Compound	Symmetry	Functional	Shear modulus [GPa]	Young's modulus [GPa]	Poisson ratio	Density [g/cm³]	Hydrostatic bulk modulus [GPa]	Universal anisotropy index
Ca₅NbN₅	Cm, #8	r²SCAN	42.2	110	0.30	3.36	92.4	0.41